DFT results

compound  symmetry  system  functional  result
HgBe4SSe4  R3m  -  TPSS  formation energy -0.7 eV atom⁻¹
SnAlRu3Y  P63/mmc, no. 194  +3.6% (0001) biaxial strain  LDA  electronic DOS in a window of about ±0.4 eV centered on the Fermi energy 1.148 states/eV per atom